1. La2AgCu (P4/mmm): PBEsol direction-averaged resistivity scaling figure of merit (ρ0λ) 12.15 10⁻¹⁶ Ω m², in-plane ρ0 × λ (⊥ c) 11.11 10⁻¹⁶ Ω m², ρ × λ parallel to the c axis 14.95 10⁻¹⁶ Ω m², Poisson's ratio (Hill) 0.362, polycrystalline P-wave velocity 3.278 km/s, vt (polycrystal) 1.525 km/s
2. YNiSi (P-6m2): PBEsol direction-averaged resistivity scaling figure of merit (ρ0λ) 9.816 10⁻¹⁶ Ω m², in-plane ρ0 × λ (⊥ c) 12.29 10⁻¹⁶ Ω m², ρ × λ parallel to the c axis 7.001 10⁻¹⁶ Ω m², Poisson's ratio (Hill) 0.313, polycrystalline P-wave velocity 5.535 km/s, vt (polycrystal) 2.889 km/s
3. Ti2AuZn (I4/mmm): PBEsol direction-averaged resistivity scaling figure of merit (ρ0λ) 6.826 10⁻¹⁶ Ω m², in-plane ρ0 × λ (⊥ c) 5.536 10⁻¹⁶ Ω m², ρ × λ parallel to the c axis 12.79 10⁻¹⁶ Ω m², Poisson's ratio (Hill) 0.370, polycrystalline P-wave velocity 4.513 km/s, vt (polycrystal) 2.049 km/s
4. Zr2NiAu (P4mm): PBEsol direction-averaged resistivity scaling figure of merit (ρ0λ) 13.28 10⁻¹⁶ Ω m², in-plane ρ0 × λ (⊥ c) 12.50 10⁻¹⁶ Ω m², ρ × λ parallel to the c axis 15.18 10⁻¹⁶ Ω m², Poisson's ratio (Hill) 0.328, polycrystalline P-wave velocity 4.529 km/s, vt (polycrystal) 2.292 km/s
5. AgNiZn2 (P4/mmm): PBEsol direction-averaged resistivity scaling figure of merit (ρ0λ) 7.683 10⁻¹⁶ Ω m², in-plane ρ0 × λ (⊥ c) 8.148 10⁻¹⁶ Ω m², ρ × λ parallel to the c axis 6.894 10⁻¹⁶ Ω m², Poisson's ratio (Hill) 0.366, polycrystalline P-wave velocity 4.589 km/s, vt (polycrystal) 2.108 km/s
6. Au2CuSn (P4/mmm): PBEsol direction-averaged resistivity scaling figure of merit (ρ0λ) 9.297 10⁻¹⁶ Ω m², in-plane ρ0 × λ (⊥ c) 9.475 10⁻¹⁶ Ω m², ρ × λ parallel to the c axis 8.960 10⁻¹⁶ Ω m², Poisson's ratio (Hill) 0.432, polycrystalline P-wave velocity 3.315 km/s, vt (polycrystal) 1.143 km/s
7. NbRuCu2 (P4/mmm): PBEsol direction-averaged resistivity scaling figure of merit (ρ0λ) 9.225 10⁻¹⁶ Ω m², in-plane ρ0 × λ (⊥ c) 7.702 10⁻¹⁶ Ω m², ρ × λ parallel to the c axis 15.26 10⁻¹⁶ Ω m², Poisson's ratio (Hill) 0.366, polycrystalline P-wave velocity 5.475 km/s, vt (polycrystal) 2.516 km/s
8. ScTiS (P4/nmm): r2SCAN direction-averaged resistivity scaling figure of merit (ρ0λ) 28.04 10⁻¹⁶ Ω m², in-plane ρ0 × λ (⊥ c) 23.86 10⁻¹⁶ Ω m², ρ × λ parallel to the c axis 43.15 10⁻¹⁶ Ω m²
9. Rh3Sb (I4/mmm): PBEsol direction-averaged resistivity scaling figure of merit (ρ0λ) 8.723 10⁻¹⁶ Ω m², in-plane ρ0 × λ (⊥ c) 7.967 10⁻¹⁶ Ω m², ρ × λ parallel to the c axis 10.77 10⁻¹⁶ Ω m², Poisson's ratio (Hill) 0.357, polycrystalline P-wave velocity 5.277 km/s, vt (polycrystal) 2.489 km/s
10. TaAgCu2 (P4/mmm): PBEsol direction-averaged resistivity scaling figure of merit (ρ0λ) 8.307 10⁻¹⁶ Ω m², in-plane ρ0 × λ (⊥ c) 7.285 10⁻¹⁶ Ω m², ρ × λ parallel to the c axis 11.54 10⁻¹⁶ Ω m², Poisson's ratio (Hill) 0.369, polycrystalline P-wave velocity 4.315 km/s, vt (polycrystal) 1.967 km/s
11. MgAuCu2 (I4/mmm): PBEsol direction-averaged resistivity scaling figure of merit (ρ0λ) 8.288 10⁻¹⁶ Ω m², in-plane ρ0 × λ (⊥ c) 9.046 10⁻¹⁶ Ω m², ρ × λ parallel to the c axis 7.097 10⁻¹⁶ Ω m², Poisson's ratio (Hill) 0.335, polycrystalline P-wave velocity 4.255 km/s, vt (polycrystal) 2.119 km/s
12. VTaNb (I4mm): PBEsol direction-averaged resistivity scaling figure of merit (ρ0λ) 4.792 10⁻¹⁶ Ω m², in-plane ρ0 × λ (⊥ c) 4.231 10⁻¹⁶ Ω m², ρ × λ parallel to the c axis 6.523 10⁻¹⁶ Ω m², Poisson's ratio (Hill) 0.402, polycrystalline P-wave velocity 4.701 km/s, vt (polycrystal) 1.901 km/s
13. AgHfPd2 (P4/mmm): PBEsol direction-averaged resistivity scaling figure of merit (ρ0λ) 14.47 10⁻¹⁶ Ω m², in-plane ρ0 × λ (⊥ c) 12.52 10⁻¹⁶ Ω m², ρ × λ parallel to the c axis 21.04 10⁻¹⁶ Ω m², Poisson's ratio (Hill) 0.348
14. Ta2InAl (I-4m2): PBEsol direction-averaged resistivity scaling figure of merit (ρ0λ) 12.75 10⁻¹⁶ Ω m², in-plane ρ0 × λ (⊥ c) 18.70 10⁻¹⁶ Ω m², ρ × λ parallel to the c axis 7.787 10⁻¹⁶ Ω m², Poisson's ratio (Hill) 0.349
15. CoPdSn2 (P-3m1): PBEsol direction-averaged resistivity scaling figure of merit (ρ0λ) 9.303 10⁻¹⁶ Ω m², in-plane ρ0 × λ (⊥ c) 7.299 10⁻¹⁶ Ω m², ρ × λ parallel to the c axis 20.62 10⁻¹⁶ Ω m², Poisson's ratio (Hill) 0.340, polycrystalline P-wave velocity 4.573 km/s, vt (polycrystal) 2.253 km/s
16. SrCu3 (R-3m): PBEsol direction-averaged resistivity scaling figure of merit (ρ0λ) 13.72 10⁻¹⁶ Ω m², in-plane ρ0 × λ (⊥ c) 10.71 10⁻¹⁶ Ω m², ρ × λ parallel to the c axis 31.28 10⁻¹⁶ Ω m², Poisson's ratio (Hill) 0.307, polycrystalline P-wave velocity 4.058 km/s, vt (polycrystal) 2.142 km/s
17. CaMgAu2 (P4/mmm): PBEsol direction-averaged resistivity scaling figure of merit (ρ0λ) 9.846 10⁻¹⁶ Ω m², in-plane ρ0 × λ (⊥ c) 10.77 10⁻¹⁶ Ω m², ρ × λ parallel to the c axis 8.401 10⁻¹⁶ Ω m², Poisson's ratio (Hill) 0.330, polycrystalline P-wave velocity 3.369 km/s, vt (polycrystal) 1.699 km/s
18. HfPdCu (I4mm): PBEsol direction-averaged resistivity scaling figure of merit (ρ0λ) 14.50 10⁻¹⁶ Ω m², in-plane ρ0 × λ (⊥ c) 13.26 10⁻¹⁶ Ω m², ρ × λ parallel to the c axis 17.84 10⁻¹⁶ Ω m², Poisson's ratio (Hill) 0.335
19. ZrVAl2 (I4/mmm): PBEsol direction-averaged resistivity scaling figure of merit (ρ0λ) 12.28 10⁻¹⁶ Ω m², in-plane ρ0 × λ (⊥ c) 12.07 10⁻¹⁶ Ω m², ρ × λ parallel to the c axis 12.74 10⁻¹⁶ Ω m², Poisson's ratio (Hill) 0.293
20. Zr2TiGa (P4/mmm): PBEsol direction-averaged resistivity scaling figure of merit (ρ0λ) 12.55 10⁻¹⁶ Ω m², in-plane ρ0 × λ (⊥ c) 11.94 10⁻¹⁶ Ω m², ρ × λ parallel to the c axis 13.96 10⁻¹⁶ Ω m², Poisson's ratio (Hill) 0.278, polycrystalline P-wave velocity 5.327 km/s, vt (polycrystal) 2.952 km/s
21. YRu (P63/mmc): PBEsol direction-averaged resistivity scaling figure of merit (ρ0λ) 14.42 10⁻¹⁶ Ω m², in-plane ρ0 × λ (⊥ c) 38.86 10⁻¹⁶ Ω m², ρ × λ parallel to the c axis 6.389 10⁻¹⁶ Ω m², Poisson's ratio (Hill) 0.331, polycrystalline P-wave velocity 4.826 km/s, vt (polycrystal) 2.423 km/s
22. VNiGa2 (P4/mmm): PBEsol direction-averaged resistivity scaling figure of merit (ρ0λ) 12.05 10⁻¹⁶ Ω m², in-plane ρ0 × λ (⊥ c) 12.51 10⁻¹⁶ Ω m², ρ × λ parallel to the c axis 11.22 10⁻¹⁶ Ω m², Poisson's ratio (Hill) 0.335, polycrystalline P-wave velocity 5.604 km/s, vt (polycrystal) 2.793 km/s
23. Ti2AlSn (I-4m2): PBEsol direction-averaged resistivity scaling figure of merit (ρ0λ) 14.52 10⁻¹⁶ Ω m², in-plane ρ0 × λ (⊥ c) 13.49 10⁻¹⁶ Ω m², ρ × λ parallel to the c axis 17.12 10⁻¹⁶ Ω m², Poisson's ratio (Hill) 0.253, polycrystalline P-wave velocity 6.049 km/s, vt (polycrystal) 3.480 km/s
24. TiAu2Zn (P4/mmm), with the lattice vectors of ScAu2Zn: r2SCAN direction-averaged resistivity scaling figure of merit (ρ0λ) 10.78 10⁻¹⁶ Ω m², in-plane ρ0 × λ (⊥ c) 10.77 10⁻¹⁶ Ω m², ρ × λ parallel to the c axis 10.79 10⁻¹⁶ Ω m²